## AlZn$_{17}$Sc (R3m)
r2SCAN results
L* value: 87
a* (CIELAB colour): -1
CIELAB b*: -2
colour coordinate C* (CIELAB): 2

## In$_{2}$HgY (P4/mmm)
r2SCAN results
L* value: 89
a* (CIELAB colour): -2
CIELAB b*: 3
colour coordinate C* (CIELAB): 3

## Rh$_{3}$Si$_{7}$ (Im$\bar{3}$m)
r2SCAN results
L* value: 76
a* (CIELAB colour): -1
CIELAB b*: -2
colour coordinate C* (CIELAB): 2

## BiRh3O6 (Cmmm)
r2SCAN results
L* value: 65
a* (CIELAB colour): -4
CIELAB b*: -4
colour coordinate C* (CIELAB): 6

## Zn$_{2}$Ag$_{5}$Ca$_{5}$ (C2/m)
r2SCAN results
L* value: 88
a* (CIELAB colour): 1
CIELAB b*: 3
colour coordinate C* (CIELAB): 3

## AgSc$_{2}$La (P4mm)
r2SCAN results
L* value: 82
a* (CIELAB colour): 0.00
CIELAB b*: 6
colour coordinate C* (CIELAB): 6

## Zn$_{4}$Ca$_{3}$Sr$_{3}$ (Amm2)
r2SCAN results
L* value: 89
a* (CIELAB colour): 1
CIELAB b*: 0.00
colour coordinate C* (CIELAB): 1

## NiCo (C2/m)
r2SCAN results
L* value: 83
a* (CIELAB colour): 3
CIELAB b*: -3
colour coordinate C* (CIELAB): 5

## Y$_{8}$CO$_{4}$N$_{3}$ (R$\bar{3}$m)
r2SCAN results
L* value: 47
a* (CIELAB colour): 54
CIELAB b*: 12
colour coordinate C* (CIELAB): 55

## SrLaMg4Pt2 (Amm2)
r2SCAN results
L* value: 81
a* (CIELAB colour): -1
CIELAB b*: 6
colour coordinate C* (CIELAB): 6

## NaCl-type ScSb
r2SCAN+rVV10 results
L* value: 72
a* (CIELAB colour): 1
CIELAB b*: 0.00
colour coordinate C* (CIELAB): 1

## Mo$_{4}$W$_{2}$Ta$_{2}$Ti (C2/m)
r2SCAN results
L* value: 80
a* (CIELAB colour): 1
CIELAB b*: 1
colour coordinate C* (CIELAB): 2

## BiCu$_{3}$ (P$\bar{3}$m1)
r2SCAN+rVV10 results
L* value: 85
a* (CIELAB colour): 3
CIELAB b*: 11
colour coordinate C* (CIELAB): 11

## Rh$_{3}$Ti$_{2}$Hf (P4/mmm)
r2SCAN results
L* value: 76
a* (CIELAB colour): 1
CIELAB b*: 3
colour coordinate C* (CIELAB): 4

## Ni$_{4}$La$_{11}$Ge$_{6}$ (C2/m)
r2SCAN results
L* value: 76
a* (CIELAB colour): -1
CIELAB b*: 2
colour coordinate C* (CIELAB): 2

## Ga$_{2}$Zn$_{2}$Cu$_{7}$ (Imm2)
r2SCAN results
L* value: 85
a* (CIELAB colour): 6
CIELAB b*: 13
colour coordinate C* (CIELAB): 15

## Ir$_{2}$TiHf (Cmcm)
r2SCAN results
L* value: 77
a* (CIELAB colour): 0.00
CIELAB b*: 4
colour coordinate C* (CIELAB): 4

## Zr6ZnAl (P4/mmm)
r2SCAN results
L* value: 80
a* (CIELAB colour): 1
CIELAB b*: 3
colour coordinate C* (CIELAB): 4

## Nb$_{2}$O$_{3}$F$_{3}$ (R$\bar{3}$m)
r2SCAN results
L* value: 20
a* (CIELAB colour): 35
CIELAB b*: -17
colour coordinate C* (CIELAB): 39

## rock-salt YbS (Fm$\bar{3}$m)
r2SCAN results
L* value: 49
a* (CIELAB colour): 7
CIELAB b*: 8
colour coordinate C* (CIELAB): 10

## LaSc2Zn3 (P4/mmm)
r2SCAN results
L* value: 78
a* (CIELAB colour): -1
CIELAB b*: -3
colour coordinate C* (CIELAB): 3

## Mg8RhIn2 (Immm)
r2SCAN results
L* value: 87
a* (CIELAB colour): 1
CIELAB b*: -1
colour coordinate C* (CIELAB): 1

## RhAuTe$_{4}$ (C2/m)
r2SCAN+rVV10 results
L* value: 84
a* (CIELAB colour): -1
CIELAB b*: 3
colour coordinate C* (CIELAB): 3

## Zn$_{5}$Au$_{6}$Cu (Cmmm)
r2SCAN results
L* value: 85
a* (CIELAB colour): 12
CIELAB b*: 7
colour coordinate C* (CIELAB): 14